Task: estimate the transition-state theory on rev-vdW-DF2//r²SCAN+rVV10 (no better than guessing on published processes) result for the initial uptake of tetrakis(dimethylamido)hafnium after the inhibitor (dimethylamino)trimethylsilane (100 Pa; a full layer wherever it stays) on TiN(111) bearing a full monolayer of O on the next N sites, one third of them capped with H, vs. amorphous HfO2 at 6.7 OH/nm² (at 10 Pa precursor) (remark: this method missed its lab check on sticking probabilities; first steps on ideal surfaces, not a film's selectivity; one patch of a glass that a learned potential made; the limits are for a further step that takes 1 s or no time; this approach missed its lab check on selectivity; uptake on HfO2 is rough; uptake on oxidised TiN is rough).
Answer: lower limit of log10 of the uptake rate on oxidised TiN over that on HfO2 at 150 °C 7.3, lower limit of log10 of the uptake rate on oxidised TiN over that on HfO2 at 250 °C 8.0, upper limit of the common logarithm of the ratio of the uptake rate on oxidized TiN to that on HfO2 at 150 °C 20.2 and upper limit of the common logarithm of the ratio of the uptake rate on oxidized TiN to that on HfO2 at 250 °C 18.4